Simulation summary

## Mo₄S₅Te₃ (Pm, monoclinic), neutral Mo antisite on the Te site (Mo(Te)) (site 1 of 3), 24-atom supercell
r²SCAN+D3(BJ) results
mean outward shift of the defect site's first shell of neighbours: -0.079 Å
largest shift of a host atom: 0.116 Å